First-principles data

* ordered AlAs₀.₅Sb₀.₅ in P4̄m2, no. 115, lattice fixed to that of Ga₂AsSb: PET-OMat-S (machine-learned potential) elastic stiffness coefficient c44 41.80 GPa, Poisson's ratio νH in the Hill approximation 0.256, longitudinal sound velocity vl (polycrystalline) 5.069 km/s, shear sound speed (polycrystalline) 2.904 km/s, Debye temperature (elastic) 320.8 K
* GaAl2NAs2 in P3m1: PET-MAD-S 1.6 (machine-learned potential) elastic stiffness coefficient c44 41.10 GPa
* Zn₂HgCdS₄ in P3m1, no. 156: PET-OMat-S (machine-learned potential) elastic stiffness coefficient c44 20.40 GPa
* Al₁₀TiNb in R3̄, no. 148: PET-OMAD-S (machine-learned potential) elastic stiffness coefficient c44 84.57 GPa, Poisson's ratio νH in the Hill approximation 0.213, longitudinal sound velocity vl (polycrystalline) 7.150 km/s, shear sound speed (polycrystalline) 4.317 km/s, Debye temperature (elastic) 565.5 K
* B₂CS in R3m, no. 160: PET-MAD-S 1.6 (machine-learned potential) elastic stiffness coefficient c44 145.1 GPa
* ordered In₀.₅Ga₀.₅Sb in P3m1, no. 156: PET-OMAD-S (machine-learned potential) elastic stiffness coefficient c44 18.67 GPa, Poisson's ratio νH in the Hill approximation 0.292, empirical Vickers hardness estimate 3.202 GPa, longitudinal sound velocity vl (polycrystalline) 3.577 km/s, shear sound speed (polycrystalline) 1.940 km/s, Debye temperature (elastic) 204.0 K
* CuCoS2 in R-3m: MACE-MPA-0 (machine-learned potential) elastic stiffness coefficient c44 22.50 GPa, max. Γ phonon freq. (computed cell) 379.0 1/cm, Poisson's ratio νH in the Hill approximation 0.316, longitudinal sound velocity vl (polycrystalline) 5.110 km/s, shear sound speed (polycrystalline) 2.652 km/s, Debye temperature (elastic) 350.6 K
* InAl2As2Sb in P3m1: DFT (LDA) elastic stiffness coefficient c44 27.70 GPa, Poisson's ratio νH in the Hill approximation 0.280, empirical Vickers hardness estimate 4.693 GPa, longitudinal sound velocity vl (polycrystalline) 4.650 km/s, shear sound speed (polycrystalline) 2.571 km/s, Debye temperature (elastic) 288.2 K
* MoWS₂Se₂ in P6̄m2, no. 187: PET-OMAD-S+D3(BJ) (machine-learned potential) elastic stiffness coefficient c44 28.10 GPa
* TcReO₆ in P4/mmm, no. 123: PET-OMat-S (machine-learned potential) elastic stiffness coefficient c44 68.58 GPa
* lonsdaleite Ge: DFT (PBE) elastic stiffness coefficient c44 35.18 GPa, Poisson's ratio νH in the Hill approximation 0.210, empirical Vickers hardness estimate 6.548 GPa, longitudinal sound velocity vl (polycrystalline) 4.844 km/s, shear sound speed (polycrystalline) 2.935 km/s, Debye temperature (elastic) 335.0 K; vs experiment: Ge (Fd-3m): Poisson's ratio 0.28, microindentation hardness 800 kgf/mm² (single crystal), longitudinal speed of sound 5.18 km/s (293 K), transverse speed of sound 3.26 km/s; Ge (phase not stated): Debye temperature 374 K (low temperature limit)
* CoFe₈Mn₃ in R32, no. 155: MEAM (force field) elastic stiffness coefficient c44 38.49 GPa, Poisson's ratio νH in the Hill approximation 0.376, longitudinal sound velocity vl (polycrystalline) 5.455 km/s, shear sound speed (polycrystalline) 2.432 km/s, Debye temperature (elastic) 357.8 K
* PbTa4C4Sn in P3m1: MACE-MPA-0 (machine-learned potential) elastic stiffness coefficient c44 18.32 GPa, Poisson's ratio νH in the Hill approximation 0.410, longitudinal sound velocity vl (polycrystalline) 3.716 km/s, shear sound speed (polycrystalline) 1.452 km/s, Debye temperature (elastic) 191.7 K
* NbS₂ in P3̄m1, no. 164, lattice fixed to that of PtS₂: DFT (LDA) elastic stiffness coefficient c44 106.4 GPa
* Mo in Im-3m: optB86b-vdW elastic stiffness coefficient c44 105.2 GPa; vs experiment: C44 110 GPa (bcc)
* ordered Ge₀.₂Sn₀.₈ in R3̄m, no. 166: DFT (PBEsol) elastic stiffness coefficient c44 20.89 GPa